Computed values

Q: What does GGA-PBE give for a film, in (001) orientation, of Ca1 O1 (roughly 14 Å in thickness, outermost Ca sites occupied by Sr)?
A: The IP is 2.70 eV.

Q: What does r²SCAN give for an orthorhombic C3 Ti2 V1(001) slab in Immm (d$_{slab}$ = 4.5 Å) (remark: doubtful: it includes the strain energy of another functional's geometry)?
A: The E$_{surf}$ is 3.75 J/m^2.

Q: What does r²SCAN give for neutral $\mathrm{Zn_{i}}$ in trigonal Ca1 O2 Zn1 in P3m1 (vs. pure elements, 36 atoms/cell) (remark: doubtful: it includes the strain energy of another functional's geometry)?
A: The E$_f$ is 0.40 eV.

Q: What does PW91 give for Ag substituting for Mg in Mg2CdAs2 in P-4m2 (25% Ag)?
A: The electronic density of states near the Fermi level (within about 0.4 eV) is 0.228 states/eV per atom.

Task: estimate the revPBE+D3(BJ) result for trigonal Ge1 S1 Se1 in P3m1 (remark: doubtful: the gap is so narrow that the bands may be crossed or inverted).
Answer: calculated lowest direct band-gap energy E$_{dir}$ 0.802 eV

Task: estimate the GGA-PBE result for $\mathrm{Zn_{Ga}}$ (next to 4 As) in trigonal As1 Ga1 In1 P1 in P3m1 (site fraction 1/9) (remark: doubtful: it includes the strain energy of another functional's geometry).
Answer: substitution energy 0.86 eV

Task: estimate the SCAN result for a film, in (001) orientation, of O2 Zr1 (around 8 Å in thickness).
Answer: IP 7.45 eV

Q: What does GGA-PBE give for neutral $\mathrm{v_{Se}}$ (site 5 of 5) in orthorhombic Be3 Cd1 Hg1 Se5 in Imm2 (vs. pure elements, 50 atoms/cell)?
A: The E$_f$ is 1.29 eV.

Q: What does PBE+D3(BJ) give for $\mathrm{Pb_{In}}$ (site 1 of 3) in trigonal Ga1 In3 Se4 in P3m1 (with 16.7% lead)?
A: The calculated energy gap between occupied and unoccupied states is 0.000 eV.

Q: What does GGA-PBE give for orthorhombic Al1 Cu1 Ni1 in Imm2?
A: The lattice parameter a is 2.747 Å, the lattice parameter b is 3.302 Å and the c-axis lattice parameter is 8.066 Å.

Task: estimate the PET-MAD-S 1.6 (machine-learned potential) result for a neutral Hf-on-Ti antisite in HfTiS4 in Pc (24-atom cell, from the pure elements).
Answer: E$_f$ -1.08 eV

Task: estimate the GGA-PBE result for tetragonal Ag1 As1 Fe1 in P4/nmm.
Answer: isotropic shear modulus μ (Hill approximation) 37.66 GPa, E$_{Hill}$ 101.8 GPa, second-order elastic constant C$_{11}$ 171.5 GPa, second-order elastic constant C$_{12}$ 94.42 GPa, second-order elastic constant C$_{13}$ 80.78 GPa and second-order elastic constant C$_{33}$ 177.8 GPa

Q: What does GGA-PBEsol give for a CuPt-ordered GaAlAs$_2$(11$\bar{2}$0) slab (d$_{slab}$ = 14.0 Å)?
A: The electron affinity (EA) is 4.42 eV.

Q: What does GGA-PBEsol give for $\mathrm{W_{Zr}}$ in A15 Zr$_3$Sn (site fraction 1/24)?
A: The substitution energy is 1.32 eV.

Task: estimate the SevenNet-l3i5+D3(BJ) (machine-learned potential) result for neutral $\mathrm{H_{i}}$ in hexagonal S2 W1 in P6$_3$/mmc (S-rich limit, 24-atom supercell).
Answer: E$_f$ 2.66 eV

Q: What does AM05 give for an orthorhombic C1 Si1(100) slab in Ama2 (d$_{slab}$ = 4.3 Å) (remark: doubtful: it includes the strain energy of another functional's geometry)?
A: The E$_{surf}$ is 0.67 J/m^2.
As measured, C1 Si1 (hexagonal, P63mc) has a mean surface energy of 3 J/m².